First-principles data

Task: estimate the r2SCAN result for Cu6Zn5Al (Cmmm, orthorhombic).
Answer: Im ε_inter at ħω = 3 eV 15 and Im ε_inter at ħω = 5 eV 4.9

Q: What does r2SCAN give for VFeIrAl (F-43m, cubic)?
A: The Im ε_inter at ħω = 0.5 eV is 52, the Im ε_inter at ħω = 0.75 eV is 36, the Im ε_inter at ħω = 1 eV is 43, the Im ε_inter at ħω = 1.25 eV is 35, the Im ε_inter at ħω = 1.5 eV is 27 and the Im ε_inter at ħω = 2 eV is 27.

Q: What does r²SCAN+rVV10 give for Y2Se (P-3m1)?
A: The Im ε_inter at ħω = 0.5 eV is 29, the Im ε_inter at ħω = 0.75 eV is 28, the Im ε_inter at ħω = 1 eV is 17, the Im ε_inter at ħω = 1.25 eV is 17, the Im ε_inter at ħω = 1.5 eV is 15 and the Im ε_inter at ħω = 2 eV is 8.3.

Q: What does r2SCAN give for CaLa2Pd4Ga2 (C2/m)?
A: The Im ε_inter at ħω = 0.5 eV is 78, the Im ε_inter at ħω = 0.75 eV is 50, the Im ε_inter at ħω = 1 eV is 35, the Im ε_inter at ħω = 1.25 eV is 25, the Im ε_inter at ħω = 1.5 eV is 20 and the Im ε_inter at ħω = 2 eV is 12.

Q: What does r2SCAN give for SrCu2Al3 (Cmcm, orthorhombic)?
A: The Im ε_inter at ħω = 3 eV is 18 and the Im ε_inter at ħω = 5 eV is 5.0.

Task: estimate the r²SCAN+rVV10 result for CaLa2O2 (I4/mmm).
Answer: Im ε_inter at ħω = 3 eV 1.6 and Im ε_inter at ħω = 5 eV 2.7

Task: estimate the r²SCAN+rVV10 result for Na6TlSb4 (C2/c, monoclinic).
Answer: Im ε_inter at ħω = 3 eV 9.8 and Im ε_inter at ħω = 5 eV 6.3

Task: estimate the r2SCAN result for HfMo5 (Cmmm, orthorhombic).
Answer: Im ε_inter at ħω = 3 eV 22 and Im ε_inter at ħω = 5 eV 16

Q: What does r2SCAN give for ThSn2 (Cmcm, orthorhombic)?
A: The Im ε_inter at ħω = 3 eV is 16 and the Im ε_inter at ħω = 5 eV is 10.

Task: estimate the r2SCAN result for CaMg2Ag3 (P4/mmm, tetragonal).
Answer: Im ε_inter at ħω = 3 eV 2.2 and Im ε_inter at ħω = 5 eV 2.7

Task: estimate the r2SCAN result for Zr2NiSi (P21/m, monoclinic).
Answer: Im ε_inter at ħω = 3 eV 11 and Im ε_inter at ħω = 5 eV 9.6

Task: estimate the r²SCAN+rVV10 result for NiPd3Te8 (C2/m, monoclinic).
Answer: Im ε_inter at ħω = 3 eV 6.9 and Im ε_inter at ħω = 5 eV 3.8

Q: What does r²SCAN+rVV10 give for Cs3PdAu2Br9 (P-3m1, trigonal)?
A: The Im ε_inter at ħω = 3 eV is 2.7 and the Im ε_inter at ħω = 5 eV is 0.89.

Task: estimate the r2SCAN result for MgCu6Si2 (P4/mmm, tetragonal).
Answer: Im ε_inter at ħω = 0.5 eV 27, Im ε_inter at ħω = 0.75 eV 20, Im ε_inter at ħω = 1 eV 41, Im ε_inter at ħω = 1.25 eV 37, Im ε_inter at ħω = 1.5 eV 22 and Im ε_inter at ħω = 2 eV 12

Q: What does r²SCAN+rVV10 give for Y4BiAs2Te (P2/m, monoclinic)?
A: The Im ε_inter at ħω = 0.5 eV is 3.1, the Im ε_inter at ħω = 0.75 eV is 0.81, the Im ε_inter at ħω = 1 eV is 2.3, the Im ε_inter at ħω = 1.25 eV is 3.4, the Im ε_inter at ħω = 1.5 eV is 6.3 and the Im ε_inter at ħω = 2 eV is 7.9.

Task: estimate the r2SCAN result for Rh3Bi (Pm-3m).
Answer: Im ε_inter at ħω = 3 eV 19 and Im ε_inter at ħω = 5 eV 8.3

Q: What does r²SCAN+rVV10 give for YCu2Sb2O4S2 (I4/mmm)?
A: The Im ε_inter at ħω = 0.5 eV is 8.3, the Im ε_inter at ħω = 0.75 eV is 1.1, the Im ε_inter at ħω = 1 eV is 0.32, the Im ε_inter at ħω = 1.25 eV is 0.63, the Im ε_inter at ħω = 1.5 eV is 0.83 and the Im ε_inter at ħω = 2 eV is 2.7.

Q: What does r2SCAN give for LaNiSn (C2/m)?
A: The Im ε_inter at ħω = 0.5 eV is 55, the Im ε_inter at ħω = 0.75 eV is 36, the Im ε_inter at ħω = 1 eV is 26, the Im ε_inter at ħω = 1.25 eV is 20, the Im ε_inter at ħω = 1.5 eV is 18 and the Im ε_inter at ħω = 2 eV is 15.

Task: estimate the r2SCAN result for Y3Sc3CuTe2 (P-62m, hexagonal).
Answer: Im ε_inter at ħω = 0.5 eV 44, Im ε_inter at ħω = 0.75 eV 30, Im ε_inter at ħω = 1 eV 18, Im ε_inter at ħω = 1.25 eV 21, Im ε_inter at ħω = 1.5 eV 17 and Im ε_inter at ħω = 2 eV 13

Task: estimate the r2SCAN result for Na2AsS2 (C2/m).
Answer: Im ε_inter at ħω = 0.5 eV 1.5, Im ε_inter at ħω = 0.75 eV 0.29, Im ε_inter at ħω = 1 eV 0.12, Im ε_inter at ħω = 1.25 eV 0.07, Im ε_inter at ħω = 1.5 eV 0.08 and Im ε_inter at ħω = 2 eV 0.25

Q: What does r2SCAN give for Hf2MoB2 (P4/mbm, tetragonal)?
A: The Im ε_inter at ħω = 0.5 eV is 45, the Im ε_inter at ħω = 0.75 eV is 36, the Im ε_inter at ħω = 1 eV is 31, the Im ε_inter at ħω = 1.25 eV is 28, the Im ε_inter at ħω = 1.5 eV is 20 and the Im ε_inter at ħω = 2 eV is 13.

Q: What does r2SCAN give for Ca2MgPt4Ga3 (P-4m2, tetragonal)?
A: The Im ε_inter at ħω = 0.5 eV is 93, the Im ε_inter at ħω = 0.75 eV is 58, the Im ε_inter at ħω = 1 eV is 39, the Im ε_inter at ħω = 1.25 eV is 34, the Im ε_inter at ħω = 1.5 eV is 22 and the Im ε_inter at ħω = 2 eV is 14.

Task: estimate the r2SCAN result for Ba2Zn3Ga4Sn (P-4m2).
Answer: Im ε_inter at ħω = 3 eV 16 and Im ε_inter at ħω = 5 eV 5.1

Q: What does r2SCAN give for CaIr2Si2 (P4/nmm, tetragonal)?
A: The Im ε_inter at ħω = 0.5 eV is 52, the Im ε_inter at ħω = 0.75 eV is 44, the Im ε_inter at ħω = 1 eV is 37, the Im ε_inter at ħω = 1.25 eV is 33, the Im ε_inter at ħω = 1.5 eV is 24 and the Im ε_inter at ħω = 2 eV is 15.

Task: estimate the r2SCAN result for Ti2Ni3Si4 (Cmce).
Answer: Im ε_inter at ħω = 3 eV 16 and Im ε_inter at ħω = 5 eV 11

Task: estimate the r2SCAN result for NiPd4Al5 (P4/mmm, tetragonal).
Answer: Im ε_inter at ħω = 3 eV 9.7 and Im ε_inter at ħω = 5 eV 5.9

Q: What does r2SCAN give for V3SiN (Cmcm, orthorhombic)?
A: The Im ε_inter at ħω = 0.5 eV is 96, the Im ε_inter at ħω = 0.75 eV is 63, the Im ε_inter at ħω = 1 eV is 40, the Im ε_inter at ħω = 1.25 eV is 34, the Im ε_inter at ħω = 1.5 eV is 34 and the Im ε_inter at ħω = 2 eV is 26.

Task: estimate the r²SCAN+rVV10 result for Sr2AuSb2 (C2/m, monoclinic).
Answer: Im ε_inter at ħω = 3 eV 12 and Im ε_inter at ħω = 5 eV 6.5

Q: What does r2SCAN give for Sc2AlGe2 (C2/m, monoclinic)?
A: The Im ε_inter at ħω = 3 eV is 15 and the Im ε_inter at ħω = 5 eV is 12.

Task: estimate the r²SCAN+rVV10 result for CuScGeTe3 (Cmcm).
Answer: Im ε_inter at ħω = 0.5 eV 1.5, Im ε_inter at ħω = 0.75 eV 1.6, Im ε_inter at ħω = 1 eV 4.6, Im ε_inter at ħω = 1.25 eV 5.3, Im ε_inter at ħω = 1.5 eV 9.2 and Im ε_inter at ħω = 2 eV 24

Task: estimate the r2SCAN result for Pt6B (Fddd, orthorhombic).
Answer: Im ε_inter at ħω = 3 eV 10 and Im ε_inter at ħω = 5 eV 7.2

Q: What does r²SCAN+rVV10 give for AgGe5Te6 (C2/m)?
A: The Im ε_inter at ħω = 3 eV is 15 and the Im ε_inter at ħω = 5 eV is 2.4.